Computed values

LDA gives C$_5$H$_5$BrClN in Pca2$_1$, no. 29 (under 1.5 GPa pressure) a calculated smallest direct gap of 2.629 eV.
r²SCAN predicts that Ba1 Mg3 O6 Sr2 in C2, no. 5 has a calculated smallest direct gap of 3.832 eV.